DFT results

Compound	Space group	Case	Theory	Result
vacancy-ordered double perovskite Cs2SnCl6	Fm-3m	(111) surface, ending in CsCl3 over Sn	r2SCAN+rVV10	outward displacement of the outermost Cl atoms relative to the slab centre 0.02 angstrom; outward displacement of the outermost Cs atoms relative to the slab centre -0.07 angstrom
NaMnZr2F11	C2/m	(100) surface, ending in half a plane of F over F	r2SCAN+U	outward displacement of the outermost F atoms relative to the slab centre -0.03 angstrom
LaF₃	Pmmn, orthorhombic	(0 1 0) face, half a plane of F termination above LaF	r2SCAN	outward displacement of the outermost F atoms relative to the slab centre -0.13 angstrom
LaP₅	P2₁/m, monoclinic	(0 1 0) face, P termination above half a plane of P, half a plane of P, P and La₂P₂	r2SCAN	outward displacement of the outermost P atoms relative to the slab centre -0.50 angstrom
Sr₂NiTeO₆	Fm3̄m, cubic	(1 0 0) face, half a plane of Sr₂O₂ termination above NiTeO₄, Sr₂O₂ and NiTeO₄	r2SCAN+U	outward displacement of the outermost O atoms relative to the slab centre 0.06 angstrom; outward displacement of the outermost Sr atoms relative to the slab centre -0.34 angstrom
LaGaTeO₆	P3̄1c, trigonal	(101̄2) face, 2 O termination above 2 O and GaTe	r2SCAN	outward displacement of the outermost O atoms relative to the slab centre -0.03 angstrom
shimazakiite-4O (Ca₂B₂O₅)	-	(1 0 2) face, O (out of CaBO₂) termination above Ca (out of CaO), BO, O (out of CaO), CaBO (out of CaBO₂) and CaO₂	r2SCAN	outward displacement of the outermost O atoms relative to the slab centre -0.09 angstrom
TiVO3	R-3	(01-12) surface, ending in O over O and TiV	r2SCAN+U	outward displacement of the outermost O atoms relative to the slab centre -0.03 angstrom
La₄Cu₆MnS₁₀	P1̄, triclinic	(1 1̄ 3) face, half a plane of S termination above half a plane of S and La	r2SCAN	outward displacement of the outermost S atoms relative to the slab centre -0.08 angstrom
covellite CuS	P6₃/mmc, hexagonal	(101̄1) face, CuS termination above Cu	r2SCAN	outward displacement of the outermost Cu atoms relative to the slab centre -1.25 angstrom; outward displacement of the outermost S atoms relative to the slab centre -0.45 angstrom
GdTl	P4/mmm, tetragonal	(1 0 1) face, GdTl termination above GdTl	r2SCAN	outward displacement of the outermost Tl atoms relative to the slab centre 0.05 angstrom; outward displacement of the outermost Gd atoms relative to the slab centre -0.03 angstrom
Ba₃IrO₅	Immm, orthorhombic	(0 0 1) face, Ba termination above 2 O	r2SCAN	outward displacement of the outermost Ba atoms relative to the slab centre -0.15 angstrom
In2TeSe4	I4/m	(100) surface, ending in Se over Se and In2Te	r2SCAN+rVV10	outward displacement of the outermost Se atoms relative to the slab centre -0.11 angstrom
Sc₅Rh₂In₄	Pbam, orthorhombic	(0 1 0) face, half a plane of Sc termination above In	r2SCAN	outward displacement of the outermost Sc atoms relative to the slab centre -0.18 angstrom
DySBr	Pmmn	(001) surface, ending in Br over Dy	r2SCAN+rVV10	outward displacement of the outermost Br atoms relative to the slab centre 0.02 angstrom
BiZnF6	P-31c	(10-10) surface, ending in ZnF2 over 2 F	r2SCAN	outward displacement of the outermost Zn atoms relative to the slab centre -0.83 angstrom; outward displacement of the outermost F atoms relative to the slab centre 0.05 angstrom
Cr₃Ge	Pm3̄n, cubic	(1 1 0) face, half a plane of Ge termination above Cr	r2SCAN	outward displacement of the outermost Ge atoms relative to the slab centre 0.06 angstrom
CaRhO3	Cmcm	(100) surface, ending in CaRhO3 over CaRhO3	r2SCAN	outward displacement of the outermost Ca atoms relative to the slab centre 0.02 angstrom; outward displacement of the outermost Rh atoms relative to the slab centre -0.09 angstrom
Hf₂Al	I4/mcm, tetragonal	(1 0 1) face, Hf termination above Al	r2SCAN	outward displacement of the outermost Hf atoms relative to the slab centre -0.22 angstrom
Ca2P2Se6	P21/c	(010) surface, ending in Se over Se and CaP	r2SCAN	outward displacement of the outermost Se atoms relative to the slab centre -0.04 angstrom
Ba2Sc2O5	Pbam	(110) surface, ending in O over BaSc	r2SCAN	outward displacement of the outermost O atoms relative to the slab centre 0.03 angstrom
ordered SrSe₀.₂S₀.₈	C2/m, monoclinic	(0 1 0) face, Sr₅SeS₄ termination above Sr₅SeS₄	r2SCAN+rVV10	outward displacement of the outermost Sr atoms relative to the slab centre -0.16 angstrom; outward displacement of the outermost S atoms relative to the slab centre -0.08 angstrom; outward displacement of the outermost Se atoms relative to the slab centre 0.12 angstrom
Sr₃Cu₂O₅	Immm, orthorhombic	(0 0 1) face, O termination above Sr	r2SCAN	outward displacement of the outermost O atoms relative to the slab centre -0.01 angstrom
C4H8Li2O8	P-1	(012) surface, ending in CHO2 over LiC2H3O	r2SCAN+rVV10	outward displacement of the outermost C atoms relative to the slab centre -0.73 angstrom; outward displacement of the outermost H atoms relative to the slab centre -0.51 angstrom
HoPt2Si	Pnma	(100) surface, ending in Ho over Si	r2SCAN	outward displacement of the outermost Ho atoms relative to the slab centre -0.24 angstrom
SrCuSn₂	Cmcm, orthorhombic	(0 0 1) face, SrCuSn₂ termination above SrCuSn₂	r2SCAN	outward displacement of the outermost Sr atoms relative to the slab centre 0.02 angstrom; outward displacement of the outermost Cu atoms relative to the slab centre -0.21 angstrom
Sr₂RuRhSi₂	P4̄m2, tetragonal	(0 0 1) face, Sr termination above Si	r2SCAN	outward displacement of the outermost Sr atoms relative to the slab centre 0.00 angstrom
La₄B₄Br₅	C2/m, monoclinic	(1 0 1̄) face, Br termination above LaBr₂	r2SCAN+rVV10	outward displacement of the outermost Br atoms relative to the slab centre -0.22 angstrom
Co₃FeS₄	P4̄3m, cubic	(1 1 0) face, half a plane of Co₂S₂ termination above CoFeS₂	r2SCAN	outward displacement of the outermost Co atoms relative to the slab centre -1.98 angstrom; outward displacement of the outermost S atoms relative to the slab centre -0.25 angstrom
Sr₂BiIrO₆	P2₁/c, monoclinic	(1 1 1) face, O termination above O	r2SCAN	outward displacement of the outermost O atoms relative to the slab centre -0.22 angstrom
Y₂Pd	Pnma, orthorhombic	(0 1 0) face, Y₂Pd termination above Y₂Pd	r2SCAN	outward displacement of the outermost Pd atoms relative to the slab centre -0.45 angstrom
Cd3TeSe2	Fdd2	(100) surface, ending in Cd over CdTeSe2	r2SCAN+rVV10	outward displacement of the outermost Cd atoms relative to the slab centre -0.57 angstrom